Computed values

tetragonal KHF$_{2}$, Rb dopant on a K site, 1 in 8 by BLYP (remark: doubtful: it includes the strain energy of another functional's geometry) => substitution energy 0.12 eV